First-principles data

1. MgO/NiO/MgO/Pd(100) at +1.5% strain: PBE+U work function W 3.38 eV, ΔE_ordering 92.8 meV, film force per unit width -15.4 N/m, interface separation work (W_sep) 0.733 J/m^2
2. Ag(100)|NiO|MgO at −2% strain: r²SCAN work function W 3.00 eV, ΔE_ordering 123 meV, interface separation work (W_sep) 0.950 J/m^2
3. MgO/NiO/MgO/Pt(100) slab strained 2% in tension: PBE work function W 3.35 eV, ΔE_ordering 191 meV, film force per unit width -7.70 N/m, interface separation work (W_sep) 1.12 J/m^2
4. silver (100) surface with two NiO layers and a NiO top layer at −0.2% strain: PBE+U work function W 3.64 eV, ΔE_ordering 74.3 meV, film force per unit width -3.30 N/m, interface separation work (W_sep) 0.462 J/m^2